- Ca2Ag5Zn5 [Pmmm], neutral vacancy on the calcium sublattice (VCa), Ca-rich conditions: r2SCAN defect formation enthalpy ΔH_f 2.5 eV
- ScVO3 [Ibca], neutral O vacancy, O-rich: r2SCAN defect formation enthalpy ΔH_f 6.1 eV
- SrRu2Sb2 [I4/mmm], neutral vacancy on the ruthenium sublattice (VRu), Ru-rich conditions: r2SCAN+rVV10 defect formation enthalpy ΔH_f 0.1 eV
- NiFeS4 [P21/c], neutral vacancy on the nickel sublattice (VNi), Ni-rich conditions: r2SCAN defect formation enthalpy ΔH_f 2.0 eV
- BaSiTeO6 [P312], neutral vacancy on the oxygen sublattice (VO), O-rich conditions: r2SCAN defect formation enthalpy ΔH_f 2.8 eV
- ordered CuAlTe0.5S1.5 [C2], neutral vacancy on the tellurium sublattice (VTe), Te-rich conditions: HSE06 defect formation enthalpy ΔH_f 2.8 eV
- CaAg2 [P63/mmc], neutral Ca vacancy, Ca-rich: r2SCAN defect formation enthalpy ΔH_f 1.0 eV
- CdSc2S4 [Fd-3m], neutral vacancy on the sulfur sublattice (VS), S-rich conditions: r2SCANh defect formation enthalpy ΔH_f 3.6 eV
- AgNiPd2O6 [C2/m], neutral vacancy on the oxygen sublattice (VO), O-rich conditions: r2SCAN defect formation enthalpy ΔH_f 1.5 eV
- BaMg2Ag9 [I41/amd], neutral vacancy on the magnesium sublattice (VMg), Mg-rich conditions: r2SCAN defect formation enthalpy ΔH_f 1.0 eV
- Pt3Cu7 [C2/m], neutral Pt vacancy, Pt-rich: r2SCAN defect formation enthalpy ΔH_f 1.6 eV
- La3ScO6 [Ia-3], neutral vacancy on the oxygen sublattice (VO), O-rich conditions: r2SCAN defect formation enthalpy ΔH_f 5.9 eV